We ran HSE06 on r2SCAN+rVV10 geometries on anatase TiO2 with 4 Ti replaced by Ce in a supercell of 8 formula units (one quasi-random cell, stress-free) (remark: the same calculation in r2SCAN+rVV10 missed its lab check; the rutile cell is partly reconstructed; the anatase cell is probably only metastable; the anatase cell is partly reconstructed; these methods wrongly put other TiO2 phases below rutile) and found that its energy difference ΔE relative to the rutile structure is -1.0 meV per formula unit.
We ran r2SCAN+rVV10 on a T-phase (P4mm) PbTiO3 (001) layer between two grounded Pt (001) contacts (17 cation planes thick, ending in PbO, fcc Pt strained to fit the film, abrupt single-domain model, with Ca in place of all the outermost cations at its top interface, polarized toward the top interface, planes counted from the interface that the polarization points away from) (remark: not checked against measurements) and found that its Fermi-level density of states of cation layer 1 is 0.12 per eV per cation, its Fermi-level density of states of cation layer 2 is 0.041 per eV per cation, its Fermi-level density of states of cation layer 3 is 0.0053 per eV per cation, its Fermi-level density of states of cation layer 4 is 0.0027 per eV per cation, its Fermi-level density of states of cation layer 5 is 0.00018 per eV per cation and its Fermi-level density of states of cation layer 6 is 0.00017 per eV per cation.
We ran r2SCAN+rVV10 on AlN(10-10), with one F on each top Al and one H on each top N, after replacing 4.3 N per nm² by 3 F each (0.93 nm² cell) (remark: a rebuilt layer, which a real surface needn't reach) and found that its broken backbonds per supercell is 4.
When one extra H2O molecule (intact or dissociated into two OH groups) in amorphous In-Ga-Zn-O (In:Ga:Zn = 5:1:3) (at a site beside a void where it rests at charge 0 as two hydroxyls, with O bonded to Zn at 2.06 Å, In at 2.23 Å, In at 2.24 Å, and O bonded to Zn at 2.08 Å, In at 2.15 Å, In at 2.51 Å, Fermi level at the conduction band minimum, against water vapour) is calculated with HSE06 (relaxed in HSE06) (remark: a learned potential made the glass; not checked against measurements, and a related check on crystals missed; without dispersion; one site in one model), the energy of formation for charge state 0 is -0.76 eV.
When an O atom (bonded to 3 Ga at 1.85 to 1.93 Å) (the lower in coupling of 2 such) in amorphous Ga2O3 (defect-free, quenched sample 3) is calculated with r2SCAN with semicore states (remark: such values missed their lab check; a learned potential made the glass), the ¹⁷O quadrupolar coupling constant C_Q is 5.50 MHz.
We ran HSE06 on r2SCAN+rVV10 geometries on Mg-substituted polar orthorhombic Hf0.5Zr0.5O2 with Mg on 6.25% of cation sites and 3.12% of the O sites vacant to compensate it (stress-free, one quasi-random Hf15Zr15Mg2O62 cell, uniform polarization reversal with oxygen crossing the cation planes, through Pbcm) and found that its calculated VBM–CBM gap (at the transition state) is 4.90 eV.
We ran a collision-limit estimate on r2SCAN-D4//PBE0-D3(BJ) on the gas-phase reaction Cu(acac)(NH3) → Cu(acac) + NH3 (acac: acetylacetonato) (remark: not checked against measurements) and found that its log10 of an upper bound on the high-pressure rate constant in s⁻¹ at 200 °C is 2.9, its log10 of an upper bound on the high-pressure rate constant in s⁻¹ at 300 °C is 5.3 and its log10 of an upper bound on the high-pressure rate constant in s⁻¹ at 400 °C is 7.0.
We ran DFT-r2SCAN on the 13 O atoms (those within 4 Å of the defect) at an O vacancy (charge +2; the missing O was bonded to 2 In and 2 Zn; nearest metals In at 2.2 Å, In at 2.3 Å, Zn at 2.4 Å, Zn at 2.8 Å and Zn at 3.0 Å) in amorphous phase of In-Ga-Zn-O with 3:1:1 cation stoichiometry (remark: not checked against measurements; a learned potential made the glass; without the cell's charged background, about 0.2 eV higher per unit of positive charge) and found that its initial-state ⟨EB(defect) − EB(no defect)⟩ for the O 1s level of the same atoms is 0.20 eV.
We ran DFT-HSE06 on a Si self-interstitial in quartz (silica) [P3_221, #154] (net spin 1 μB at charge +3 and 0 μB at charge +2) (remark: one charge is never the lowest (negative U); an unsure charge correction) and found that its (3+/2+) defect level above the top of the valence band is 1.54 eV and its (3+/2+) defect level below the bottom of the conduction band is 6.29 eV.
We ran r2SCAN with half a core hole on an O atom (neighbours Ga at 1.83 Å (which has 4 O), Ga at 1.87 Å (4 O), In at 2.17 Å (6 O)) in amorphous InGaZnO4 (defect-free, quenched sample 7, 1 eV broadening, energy scale calibrated to ZnO's measured peak) (remark: such values missed their lab check; a learned potential made the glass) and found that its O K-edge onset energy (σ = 0.25 Mb) is 532.29 eV, its O K-edge XAS centroid (528–548 eV) is 539.24 eV and its X-ray energy at which the O K-edge absorption has its only peak is 537.8 eV.
We ran r2SCAN with semicore states on an O atom (bonded to 1 Ga and 3 Zn at 1.87 to 2.08 Å) in amorphous In-Ga-Zn oxide (In:Ga:Zn = 1:3:2) (defect-free, quenched sample 3) (remark: such values missed their lab check; a learned potential made the glass) and found that its ¹⁷O quadrupolar coupling constant C_Q is 2.69 MHz.
When the reaction O-H* + Hf(NEtMe)4 → O-Hf(NEtMe)3* + HNEtMe (Hf(NEtMe)4 = tetrakis(ethylmethylamido)hafnium) at a full inhibitor layer of aniline (bound by aniline + OH* → C6H6N* + H2O; 4.2 per nm²), less one molecule per cell, on amorphous HfO2 with 6.7 OH per nm² (1.19 nm² cell) is calculated with optB88-vdW//r2SCAN+rVV10 (remark: not checked against measurements; a surface atom is drawn up, over an unknown barrier; one patch of a glass that a learned potential made), the reaction energy to the adsorbed products, relative to the separated reactants is -0.94 eV and the E(separated products) − E(separated reactants) is 0.15 eV.
When P-for-Si substitution at the (103)[010] symmetric tilt grain boundary in MoSi2 with the C11b structure (one solute atom per 0.99 nm²) is calculated with DFT-r2SCAN (remark: not checked against measurements), the Rice-Wang change in cleavage work per impurity atom (negative when embrittling), impurity left in place on cleavage is -0.73 eV, the W_sep(segregated) − W_sep(clean), as-cleaved solute position is -0.12 J/m2 and the E_seg^FS (substitutional in bulk MoSi2 → as-cleaved surface site, negative = bound) is -0.77 eV.
We ran ωB97M(2)//PBE0-D3(BJ) on the gas-phase reaction [YBr3]2 → 2 YBr3 (remark: not checked against measurements) and found that its ΔH_diss at 298 K is 207.7 kJ mol⁻¹.
When F⁻ attack on Si(SiH3)2(OH)–H (molecular model of silicon) in water with rupture of the Si–H bond (3 further explicit waters, etchant at 1 mol/L, associative path) is calculated with ωB97M-V/SMD//B3LYP-D4 (remark: this method missed its lab check), the gas-phase electronic contribution to the activation free energy at 25 °C is -67.0 kJ mol⁻¹, the continuum solvation contribution to ΔG‡ at 25 °C is 89.6 kJ mol⁻¹, the ZPE correction to the activation free energy at 25 °C is -0.1 kJ mol⁻¹, the thermal enthalpy correction to ΔG‡ (excluding ZPE) at 25 °C is -5.5 kJ mol⁻¹ and the entropic component of the activation free energy (−TΔS, 25 °C) is 66.9 kJ mol⁻¹.
When the reaction Mo(CH3NCH2)(N(CH3)2)* → Mo(N(CH3)2)* + CH3NCH2* on Mo(321) is calculated with optB88-vdW//rev-vdW-DF2 (remark: the same calculation in rev-vdW-DF2 missed its lab check), the energy barrier for the surface reaction from the adsorbed initial state is 0.79 eV.